First-principles data

BSi2As (I-42d) was studied in MACE-MPA-0 (machine-learned potential), where its softest optical mode frequency at q = 0 (negative if unstable) equals 94.93 cm^-1. Within HSE06, NiAs-type ScTe (P6_3/mmc) (under uniaxial strain of +2% in the [1-100] direction) is found to have a softest optical mode frequency at q = 0 (negative if unstable) of 120.2 cm^-1.